DFT results

[DFT (r2SCAN)] GaCa2CuTe4 (space group I-42m, tetragonal): calculated density = 4.278 g/cm^3, average nearest-neighbor distance = 2.755 angstrom, lattice constant a = 6.376 angstrom, cell length c = 13.82 angstrom, ⟨d⟩ from the Ca site to its 4 NNs = 3.040 angstrom
[DFT (r2SCAN)] InPt2Pd4La2 (space group C2/m, monoclinic): calculated density = 11.13 g/cm^3, average nearest-neighbor distance = 2.740 angstrom, lattice constant a = 9.957 angstrom, cell parameter along the b axis = 5.762 angstrom, cell length c = 6.490 angstrom, angle between the a and c axes of the conventional cell = 104.4 deg
[DFT-PBEsol] fcc nickel: calculated density = 9.387 g/cm^3, average nearest-neighbor distance = 2.449 angstrom, lattice constant a = 3.463 angstrom, ⟨d⟩ from the Ni site to its 12 NNs = 2.449 angstrom; vs experiment: density 8.9 g/cm³ (fibre), a = 3.5 Å (fcc, 298 K)
[DFT (r2SCAN)] Ru3Ir4Co (space group Amm2): calculated density = 17.32 g/cm^3, average nearest-neighbor distance = 2.635 angstrom, lattice constant a = 3.784 angstrom, cell parameter along the b axis = 7.578 angstrom, cell length c = 7.561 angstrom, ⟨d⟩ from the Ir site to its 12 NNs = 2.683 angstrom